First-principles data

Crystal	Symmetry	Theory	Result
β-cobalt oxide hydroxide	-	r²SCAN+U	O quadrupolar coupling magnitude 0.687 MHz; highest-frequency O NQR line 0.206 MHz; Vzz(H) 0.42 ×10²¹ V/m²; electric field gradient asymmetry η at the hydrogen nucleus 0.00; H quadrupolar coupling magnitude 0.029 MHz; highest-frequency H NQR line 0.022 MHz
Sr2ScUS6	P21/c	r²SCAN	Sc quadrupolar coupling magnitude 4.50 MHz; highest-frequency Sc NQR line 0.959 MHz
CaLaSi2	Pmc2_1	r²SCAN	La quadrupolar coupling magnitude 36.2 MHz; highest-frequency La NQR line 7.71 MHz
AuBiSb	C2	r²SCAN+rVV10	Sb quadrupolar coupling magnitude 65.1 MHz; highest-frequency Sb NQR line 17.9 MHz
TiMo3Mn2B4	Amm2	r²SCAN	Mn quadrupolar coupling magnitude 8.62 MHz; highest-frequency Mn NQR line 2.50 MHz
Cs2NaMn(CN)6	P2_1/c	r²SCAN	Na quadrupolar coupling magnitude 0.753 MHz; highest-frequency Na NQR line 0.398 MHz; Vzz(Mn) 11.5 ×10²¹ V/m²; electric field gradient asymmetry η at the manganese nucleus 0.46; Mn quadrupolar coupling magnitude 91.4 MHz; highest-frequency Mn NQR line 26.4 MHz
La2NiRu	P2_1/m	r²SCAN	Ru quadrupolar coupling magnitude 66.6 MHz; highest-frequency Ru NQR line 18.0 MHz
URu4B4	I4_1/acd	r²SCAN	B quadrupolar coupling magnitude 0.440 MHz; highest-frequency B NQR line 0.241 MHz